Mn on Si's site in diamond cubic Si (space group Fd-3m) (in its lowest form at each charge) was studied in HSE06 (remark: it may have changed its form), where its (-1/-2) charge transition level above the VBM at -1% strain under uniaxial stress along [110], most favorable defect orientation equals 0.992 eV.